Simulation summary

compound	system	functional	remark	result
uncovered (110) face of tantalum	F atom (bonded to 3 Ta of the surface; one of 5 alike) of reacted SF6 (split into FS (on Ta) and 5 × F (on Ta)), 0.81 nm⁻² coverage	PBEsol ΔSCF on r2SCAN+rVV10 geometries	not checked against measurements; other products may be lower	BE(F 1s) + Φ(adsorbate-free surface) − BE(F 1s, F bonded to S in SF6 gas) -4.36 eV
bare RuAl(110)	F atom (in FS; bonded to S) of reacted SF4 (split into FS (on Ru), F (on Al) and 2 × F (on Al and Ru)), coverage 1.00 per nm²	RPBE ΔSCF on r2SCAN+rVV10 geometries	not checked against measurements; other products may be lower	ΔEB(F 1s) + Φ(adsorbate-free surface), relative to the average over 4 F bonded to S in gaseous SF4 -5.53 eV
Cl-terminated Si(111) (one Cl per top-layer Si atom)	F atom (bonded to Si of the surface; F-surface Si 1.57 Å; one of 2 alike) of reacted ClF3 (split into Cl (on Si), 2 × F (on Si) and Cl2FSi (with Cl2Si from the slab, with no bond to the surface)), 0.87 nm⁻² coverage	HSE06 ΔSCF on r2SCAN+rVV10 geometries	not checked against measurements; other products may be lower	F 1s CLS relative to gas-phase ClF3 (F bonded to Cl, averaged over 3 atoms) -0.51 eV
Ge (germanium)	substitutional Sb dopant neighboring F in an interstitial position, at the measured lattice, charge 0, atom: F with 1 Sb at 2.31 Å and 9 Ge at 2.49 to 2.92 Å, part of the defect	PBEsol ΔSCF on r2SCAN geometries	such values missed their lab check, which had only other elements; one k-point can split like atoms by about 0.3 eV	F 1s core-level binding energy shift relative to interstitial F in charge state -1 0.47 eV
bare Cu(100)	F atom (bonded to 2 Cu of the surface; F-surface Cu 2.01 Å) of reacted SF6 (split into F3S (with no bond to the surface) and 3 × F (on Cu)), coverage 0.99 per nm²	RPBE ΔSCF on r2SCAN+rVV10 geometries	not checked against measurements; other products may be lower	BE(F 1s) + Φ(adsorbate-free surface) − BE(F 1s, F bonded to S in SF6 gas) -7.20 eV
TiO2(101) (anatase, clean surface)	F atom (bonded to Ti of the surface; F-surface Ti 1.77 Å) of reacted XeF2 (split into Xe (with no bond to the surface) and 2 × F (on Ti)), 0.86 nm⁻² coverage	HSE06 ΔSCF on r2SCAN+rVV10 geometries	not checked against measurements; other products may be lower	F 1s binding energy shift relative to F bonded to Xe in gas-phase XeF2 -1.97 eV
aminated m-HfO2(001) surface with bridging NH2 and bridging OH coverages of 3.8 and 3.8 nm⁻², respectively	F atom (bonded to C; one of 6 alike) of intact adsorbed hexafluoroacetylacetone (enol), 0.95 nm⁻² coverage	PBEsol ΔSCF on r2SCAN+rVV10 geometries	not checked against measurements; the surface is metastable, as it has a lower form; at best metastable, as a reacted form is lower; a bond of the surface opens	ΔEB(F 1s) vs. F bonded to C in gas-phase Hhfac, mean of 6 alike atoms -1.88 eV
bare (111) slab of bixbyite-phase In2O3	F atom (bonded to 2 In of the surface) of reacted HF (split into F (on In) and H (on O)), 0.56 nm⁻² coverage	r2SCAN ΔSCF on r2SCAN+rVV10 geometries	not checked against measurements; other products may be lower	F 1s binding energy shift relative to F bonded to H in gas-phase HF -5.58 eV; initial-state term of ΔEB(F 1s) relative to F attached to H in HF gas -1.58 eV; final-state contribution to the F 1s core-level shift relative to F bonded to H in gas-phase HF -4.00 eV
bare α-Al2O3(0001)	F atom (bonded to Ti, and to Al of the surface; one of 3 alike) of intact adsorbed TiF4, coverage 0.73 per nm²	HSE06 ΔSCF on r2SCAN+rVV10 geometries	not checked against measurements; partly dissociated, with a bond stretched by over 18%	F 1s binding energy shift relative to F bonded to Ti in gas-phase TiF4 -1.69 eV
pristine β-Si3N4(0001)	F atom (bonded to C, and to Si of the surface) of intact adsorbed hexafluorobutadiene, 0.67 nm⁻² coverage	r2SCAN ΔSCF on r2SCAN+rVV10 geometries	not checked against measurements; the surface is metastable, as it has a lower form; at best metastable, as a reacted form is lower; less sure, as electrons probably drifted into a level that the hole pulls down	F 1s core-level shift relative to F bonded to C in gas-phase C4F6 (heavy-atom neighbor at 1.35 Å) 1.61 eV; final-state (screening) part of the F 1s shift (relative to F bonded to C in gaseous C4F6, 1.35 Å from its heavy neighbour) -2.01 eV